Simulation summary

Compound	Theory	Distance to the nearest Se atom (at the easiest hop's saddle) [Å]	Height above the clean surface's outermost atom (at the easiest hop's saddle) [Å]	Bader charge (at the easiest hop's saddle) [e]	Magnitude of its Hirshfeld spin moment (at the easiest hop's saddle) [μB]
single Au adatom on monolayer MoSe₂	r2SCAN+rVV10	2.46	2.33	-0.13	0.62